First-principles data

PET-OMat-S (machine-learned potential) predicts that La2Ni2Au (space group Cmmm) has a G_VRH of 21.27 GPa, an aggregate Young's modulus Y (VRH) of 58.04 GPa, a ν (Hill average) of 0.364, a polycrystalline longitudinal elastic wave velocity v_l of 3.318 km s⁻¹, a shear sound speed (polycrystalline) of 1.532 km s⁻¹ and an elastic-constant Debye temperature T_D of 184.2 K.
SevenNet-l3i5 (machine-learned potential) predicts that Hf2Ti2Te3Se3 (space group P-1) (superlattice with a 2 + 2 repeat) has a G_VRH of 22.20 GPa, an aggregate Young's modulus Y (VRH) of 56.70 GPa, a ν (Hill average) of 0.277, a polycrystalline longitudinal elastic wave velocity v_l of 3.138 km s⁻¹, a shear sound speed (polycrystalline) of 1.742 km s⁻¹ and an elastic-constant Debye temperature T_D of 199.3 K.
MACE-MPA-0 (machine-learned potential) gives BaMg2CuIn (space group I4mm) a G_VRH of 14.82 GPa, an aggregate Young's modulus Y (VRH) of 38.57 GPa, a C11 of 48.27 GPa, a C12 of 20.59 GPa, a C13 of 28.30 GPa and a C33 of 40.34 GPa.
SevenNet-0 (machine-learned potential) predicts that FePtNi2 (space group I-4m2) has a G_VRH of 34.65 GPa, an aggregate Young's modulus Y (VRH) of 97.00 GPa, a C11 of 174.2 GPa, a C12 of 142.5 GPa, a C13 of 158.7 GPa and a C33 of 208.2 GPa.
EAM (force field) gives Ni2Pd2Au (space group Pmmn) (2 + 2 superlattice) a G_VRH of 39.85 GPa, an aggregate Young's modulus Y (VRH) of 110.3 GPa, a ν (Hill average) of 0.384, a polycrystalline longitudinal elastic wave velocity v_l of 4.106 km s⁻¹, a shear sound speed (polycrystalline) of 1.780 km s⁻¹ and an elastic-constant Debye temperature T_D of 248.8 K.
DFT (r2SCAN) predicts that SrLiP (space group P-6m2) has a G_VRH of 32.21 GPa, an aggregate Young's modulus Y (VRH) of 78.17 GPa, a C11 of 105.8 GPa, a C12 of 26.53 GPa, a C13 of 10.07 GPa and a C33 of 105.0 GPa.
optB88-vdW gives tetragonal SiS2 a G_VRH of 22.18 GPa, an aggregate Young's modulus Y (VRH) of 54.52 GPa, a C11 of 60.80 GPa, a C12 of 1.88 GPa, a C13 of 35.98 GPa and a C33 of 61.57 GPa.
SevenNet-l3i5 (machine-learned potential) predicts that ZrMnZn3Hg (space group R3m) has a G_VRH of 31.33 GPa, an aggregate Young's modulus Y (VRH) of 83.97 GPa, a C11 of 143.8 GPa, a C12 of 78.62 GPa, a C13 of 63.42 GPa and a C33 of 105.8 GPa.
SevenNet-l3i5 (machine-learned potential) gives Sc2NiRuGa2 (space group Pmma) (1 + 1 superlattice) a G_VRH of 34.88 GPa, an aggregate Young's modulus Y (VRH) of 95.31 GPa, a ν (Hill average) of 0.366, a polycrystalline longitudinal elastic wave velocity v_l of 5.001 km s⁻¹, a shear sound speed (polycrystalline) of 2.297 km s⁻¹ and an elastic-constant Debye temperature T_D of 303.9 K.
DFT (PBEsol) gives BaAgSb (space group P63/mmc) a G_VRH of 28.66 GPa, an aggregate Young's modulus Y (VRH) of 71.08 GPa, a C11 of 105.2 GPa, a C12 of 36.59 GPa, a C13 of 25.13 GPa and a C33 of 53.19 GPa.
EAM (force field) gives MoPdPt (space group Cmmm) (1 + 1 superlattice) a G_VRH of 35.13 GPa, an aggregate Young's modulus Y (VRH) of 98.84 GPa, a ν (Hill average) of 0.407, a polycrystalline longitudinal elastic wave velocity v_l of 3.954 km s⁻¹, a shear sound speed (polycrystalline) of 1.568 km s⁻¹ and an elastic-constant Debye temperature T_D of 212.6 K.
PET-OMat-S (machine-learned potential) gives Y2Co3RuSi4 (space group P-4m2) a G_VRH of 85.47 GPa, an aggregate Young's modulus Y (VRH) of 213.8 GPa, a C11 of 244.4 GPa, a C12 of 89.25 GPa, a C13 of 97.79 GPa and a C33 of 229.7 GPa.
PET-OMat-S (machine-learned potential) predicts that Hf2RuRh (space group P4/mmm) (superlattice with a 1 + 1 repeat) has a G_VRH of 54.47 GPa, an aggregate Young's modulus Y (VRH) of 148.7 GPa, a ν (Hill average) of 0.365, a polycrystalline longitudinal elastic wave velocity v_l of 4.349 km s⁻¹, a shear sound speed (polycrystalline) of 2.007 km s⁻¹ and an elastic-constant Debye temperature T_D of 260.6 K.
MACE-MPA-0 (machine-learned potential) gives SrCaGe2O6 (space group Pmma) (superlattice with a 2 + 2 repeat) a G_VRH of 116.5 GPa, an aggregate Young's modulus Y (VRH) of 281.3 GPa, a ν (Hill average) of 0.208, a polycrystalline longitudinal elastic wave velocity v_l of 7.583 km s⁻¹, a shear sound speed (polycrystalline) of 4.606 km s⁻¹ and an elastic-constant Debye temperature T_D of 678.0 K.
hybrid DFT (HSE06) gives GaN a G_VRH of 117.0 GPa, an aggregate Young's modulus Y (VRH) of 292.6 GPa, a C11 of 366.9 GPa, a C12 of 130.8 GPa, a C13 of 91.68 GPa and a C33 of 396.3 GPa. In the lab, it shows a shear modulus of 120 GPa (isotropic average), a Young's modulus of 290 GPa, a C11 of 390 GPa (298 K), a C12 of 145 GPa (wurtzite, single crystal, bulk), a C13 of 106 GPa (wurtzite) and a C33 of 379 GPa (wurtzite).
MACE-MPA-0 (machine-learned potential) predicts that Cr3Fe3N2 (space group P312) (superlattice with a 2 + 2 repeat) has a G_VRH of 90.08 GPa, an aggregate Young's modulus Y (VRH) of 227.9 GPa, a ν (Hill average) of 0.265, a polycrystalline longitudinal elastic wave velocity v_l of 6.216 km s⁻¹, a shear sound speed (polycrystalline) of 3.514 km s⁻¹ and an elastic-constant Debye temperature T_D of 540.0 K.
PET-OMat-S (machine-learned potential) gives CaMgGeSiN4 (space group I-4) (superlattice with a 1 + 1 repeat) a G_VRH of 65.93 GPa, an aggregate Young's modulus Y (VRH) of 168.4 GPa, a C11 of 288.0 GPa, a C12 of 71.93 GPa, a C13 of 110.6 GPa and a C33 of 110.4 GPa.
PET-MAD-S 1.6 (machine-learned potential) predicts that Hf4InGaC2 (space group R-3m) (superlattice with a 1 + 1 repeat) has a G_VRH of 91.92 GPa, an aggregate Young's modulus Y (VRH) of 220.3 GPa, a C11 of 272.6 GPa, a C12 of 51.97 GPa, a C13 of 45.12 GPa and a C33 of 266.8 GPa.
PET-OMat-S (machine-learned potential) gives AlB2-type HfB2 (space group P6/mmm) a G_VRH of 237.2 GPa, an aggregate Young's modulus Y (VRH) of 534.6 GPa, a C11 of 573.0 GPa, a C12 of 30.88 GPa, a C13 of 128.3 GPa and a C33 of 430.9 GPa. In the lab, HfB2 (P6/mmm) shows a shear modulus of 228 GPa and a Young's modulus of 480 GPa (hexagonal).
PET-OMAD-S (machine-learned potential) predicts that Y2ZnAl (space group P4/mmm) has a G_VRH of 34.50 GPa, an aggregate Young's modulus Y (VRH) of 86.85 GPa, a C11 of 83.77 GPa, a C12 of 45.69 GPa, a C13 of 49.64 GPa and a C33 of 82.64 GPa.
PET-MAD-S 1.6 (machine-learned potential) gives V4C2SnGe (space group P-3m1) (2 + 2 superlattice) a G_VRH of 87.22 GPa, an aggregate Young's modulus Y (VRH) of 218.5 GPa, a ν (Hill average) of 0.253, a polycrystalline longitudinal elastic wave velocity v_l of 6.165 km s⁻¹, a shear sound speed (polycrystalline) of 3.547 km s⁻¹ and an elastic-constant Debye temperature T_D of 504.6 K.
SevenNet-l3i5 (machine-learned potential) predicts that ZnCoPd6 (space group P-6m2) (superlattice with a 1 + 1 repeat) has a G_VRH of 38.25 GPa, an aggregate Young's modulus Y (VRH) of 106.8 GPa, a highest Γ-point phonon frequency of the simulation cell of 219.8 cm-1, a ν (Hill average) of 0.396, a polycrystalline longitudinal elastic wave velocity v_l of 4.552 km s⁻¹ and a shear sound speed (polycrystalline) of 1.888 km s⁻¹.
SevenNet-0 (machine-learned potential) gives NbMo4 (space group I4/m) a G_VRH of 32.27 GPa, an aggregate Young's modulus Y (VRH) of 92.49 GPa, a C11 of 273.4 GPa, a C12 of 206.4 GPa, a C13 of 205.8 GPa and a C33 of 294.2 GPa.
DFT (PBEsol) gives KNaTe (space group P4/nmm) a G_VRH of 9.82 GPa, an aggregate Young's modulus Y (VRH) of 24.95 GPa, a C11 of 33.34 GPa, a C12 of 6.48 GPa, a C13 of 13.26 GPa and a C33 of 29.98 GPa.